First-principles data

According to PBEsol, B2 TiFe(110) surface (16.5-Å-thick slab) has a γ_surf of 2.81 J m⁻².

According to PBE, PtPdSe₂S₂(010) surface (P2₁/c, No. 14) (11.1-Å-thick slab) (remark: doubtful: it includes the strain energy of another functional's geometry) has a γ_surf of 0.66 J m⁻².

At the MACE-MPA-0 (machine-learned potential) level, the (11-20) surface of MnFePtNi (R3m) (8.0 Å film) (remark: not the ground state) shows a γ_surf of 2.05 J m⁻².

According to PBEsol, the (100) surface of WGeSi (I4mm) (8.1 Å film) has a γ_surf of 2.55 J m⁻².

At the PET-OMat-S (machine-learned potential) level, MoMn(100) surface (Cmmm, No. 65) (7.8-Å-thick slab) shows a γ_surf of 2.75 J m⁻².

According to rev-vdW-DF2, RuCuAl₄(100) surface (I422, No. 97) (5.9-Å-thick slab) (remark: doubtful: it includes the strain energy of another functional's geometry) has a γ_surf of 1.74 J m⁻².

At the LAK level, ordered PbS₀.₅Se₀.₅(112̄0) surface (R3̄m, No. 166) (4.2-Å-thick slab) (remark: doubtful: it includes the strain energy of another functional's geometry) shows a γ_surf of 0.18 J m⁻².

According to PBEsol, the (101̄0) surface plane of titanium carbide (TiC) (P6₃/mmc, No. 194) (6.2-Å-thick slab) has a γ_surf of 1.95 J m⁻². Experimentally, TiC (Fm-3m) has a mean surface energy of 1.19 J/m² (polycrystal).

According to PBEsol+D3(BJ), the (001) surface of NaHg (Cmcm) (8.0 Å film) (remark: doubtful: it includes the strain energy of another functional's geometry) has a γ_surf of 0.66 J m⁻².

At the MACE-MPA-0 (machine-learned potential) level, the (100) surface of tetragonal BaPbO3 (I4/mcm) (9.0 Å film) shows a γ_surf of 0.67 J m⁻².

According to rev-vdW-DF2, the (010) surface of Ta2O5 (Pmmn) (6.5 Å film) (remark: doubtful: it includes the strain energy of another functional's geometry) has a γ_surf of 0.86 J m⁻².

According to PBEsol, rocksalt silver chloride(110) surface (Fm3̄m, No. 225) (15.4-Å-thick slab) has a γ_surf of 0.38 J m⁻².